{"formula": "Zn segregated at the Σ5 (310)[001] symmetric tilt grain boundary in fcc Al", "case": "one solute atom per 1.01 nm²", "xc": "r2SCAN", "remark": "this method missed its lab check", "min E_seg vs. substitutional solute in bulk Al (E_seg < 0: segregation favored) [eV]": -0.19}